First-principles data

Q: What does DFT-PBEsol give for the band of the umbrella of CH3 bonded to N (one mode per cell) at the reacting site after the step O-H* + (O)2Hf(NEtMe)2* → (O)3Hf(NEtMe)* + HNEtMe (earlier: Hf(NEtMe)4 binds at O-H and loses NEtMe as HNEtMe, then the grafted group loses NEtMe as HNEtMe to another O-H) on amorphous SiO2 with a surface OH density of 4.1 nm⁻² (supercell cross-section 1.5 nm²) (remark: such values missed their lab check in r2SCAN+rVV10; one small patch, and a learned potential made the glass; the product may have lower forms)?
A: The band position (harmonic approximation) is 1376 1/cm.